First-principles data

[LAK on r²SCAN geometries] underdense amorphous InGaZnO4 of density 5.24 g/cm³, O atom (bonded to 2 In and 1 Ga; 3.99 Å from the defect) at interstitial H (charge -1; as H on metal; nearest metals In at 1.8 Å, Zn at 2.7 Å, Zn at 2.7 Å, Ga at 2.9 Å and Ga at 3.3 Å) (remark: such values missed their lab check; a learned potential made the glass; usually not the lowest form at this charge): quadrupole coupling C_Q of ¹⁷O = 3.71 MHz
[transition-state theory on rev-vdW-DF2//r²SCAN+rVV10] amorphous SiO2 with 4.1 OH/nm², bis(ethylcyclopentadienyl)ruthenium adsorbed on a full inhibitor layer of bis(dimethylamino)dimethylsilane (bound by SiMe2(NMe2)2 + H* → SiC4H12N* + C2H7N; 2.1 per nm²), 1.45 nm² cell (remark: not checked against measurements; one patch of a glass that a learned potential made; the slab has a lower form; with estimated vibrations): Arrhenius activation energy of molecular desorption (250 °C) = 0.64 eV, log10 of the rate constant of molecular desorption in s⁻¹ (150 °C) = 10.6, log10 of the rate constant of molecular desorption in s⁻¹ (250 °C) = 12.1, log10 of the rate constant of molecular desorption in s⁻¹ (350 °C) = 13.1